{"formula": "clausthalite (lead selenide)", "case": "starting from the halite prototype", "xc": "GW (G₀W₀@PBE)", "calculated band-gap energy [eV]": 0.67, "lab value": "band gap 0.27 eV (cubic, 300 K)"}